crystal  case  theory  result
polar o-Hf0.5Zr0.5O2 co-doped on the cation sublattice with Ba (6.25%) and W (6.25%)  fully relaxed, single Hf14Zr14Ba2W2O64 SQS  r2SCAN+rVV10  mean net Bader charge of Ba 1.55 e; mean net Bader charge of Hf 2.72 e; mean net Bader charge of Zr 2.68 e; mean net Bader charge of W 3.12 e; mean net Bader charge of O -1.33 e
Pca2₁ Hf0.5Zr0.5O2 with 3.12% Ba on cation sites, compensated by vacancies on 1.56% of O sites  in-plane lattice fixed to the polar phase's (001) plane at +3% biaxial strain, most stable orientation of this phase, one Zr16Hf15BaO63 special quasirandom structure  r2SCAN+rVV10  mean net Bader charge of Ba 1.54 e; mean net Bader charge of Hf 2.73 e; mean net Bader charge of Zr 2.69 e; mean net Bader charge of O -1.36 e